Calculated properties

* Mo [Im-3m], Mo-site Au impurity at the screw dislocation (b = 1/2⟨111⟩), b = 1/2⟨111⟩, ξ ∥ ⟨111⟩, defect repeated periodically every 8.1 Å along the line: RPBE on PBEsol geometries (remark: the same calculation in r2SCAN missed its lab check in other metals) defect–dislocation binding energy, positive for attraction 1.02 eV
* amorphous In-Ga-Zn oxide (In:Ga:Zn = 3:1:1), O atom (bonded to 3 In and 1 Zn; 2.75 Å from the defect) at interstitial H (charge -1; as a hydroxyl; nearest metals Zn at 2.5 Å, Ga at 2.5 Å, Zn at 2.5 Å, In at 2.6 Å and In at 2.8 Å): HSE06 on r2SCAN geometries (remark: such values missed their lab check; a learned potential made the glass; it may ionize in a larger cell; metals trap two of the electrons, and in HSE06 such forms are almost never as stable as charge +1; includes a lasting rearrangement of the glass) electric quadrupole coupling constant C_Q of the O-17 nucleus 3.29 MHz
* AlHCl(ads) → AlH(ads) + Cl(ads) on the Cu(111) surface: optB88-vdW//rev-vdW-DF2 (remark: the same calculation in rev-vdW-DF2 missed its lab check) transition-state energy relative to the adsorbed reactant 0.46 eV
* the gas-phase dissociation SiH2(tBu)⁻ → SiH(tBu)⁻ + H: ωB97M-V//ωB97X-D3(BJ) (remark: not checked against measurements) energy change on dissociation at 0 K 3.36 eV